rev-vdW-DF2//r2SCAN+rVV10 run on clean tungsten (110) surface, reaction CH3O3S* → CH3O2S* + O* at a full inhibitor layer of methanesulfonic acid (bound by MeSO3H → CH3SO3* + ½ H2; 6.1 per nm²), surface cell area 1.48 nm² (remark: r2SCAN+rVV10 missed its lab check on layers' densities and losses) finished: activation barrier = 1.17 eV
r2SCAN+rVV10 run on single Ir adatom at a B-type step on Ir(111) with 50% Ta in the edge row, at every other site (remark: the added element's arrangement is assumed) finished: distance to the nearest Ta atom (at the step's foot) = 2.52 Å, Bader charge (at the step's foot) = -0.39 e, magnitude of its Hirshfeld spin moment (at the step's foot) = 0.06 μB
r2SCAN run on cubic Pt (No. 225), glide on (111) with slip vector 1/6[11-2], generalized planar fault energy path for twinning, starting from an existing ISF, slip on the adjacent plane (remark: not checked against measurements) finished: unstable stacking fault energy (relaxed only along the normal, relative to the perfect crystal) = 416 mJ/m², fraction of the slip at the energy's maximum (relaxed only along the normal) = 0.5, greatest restoring stress (relaxed only along the normal) = 1.81 GPa, fault energy after the whole slip (relaxed only along the normal, relative to the perfect crystal) = 338 mJ/m²
RPBE + a wind-force scattering model run on cubic Cu (No. 225), hop of a single Pt impurity into an adjacent Cu vacancy, d = 2.53 Å, Δ(x, y, z) = (0, 0.5, 0.5) in fractional coordinates (remark: the same calculation in r2SCAN missed its lab check) finished: electron-wind coefficient K, the wind's effective charge times the resistivity (negative if pushed along the electron flow) (current along the jump) = -214 μΩ cm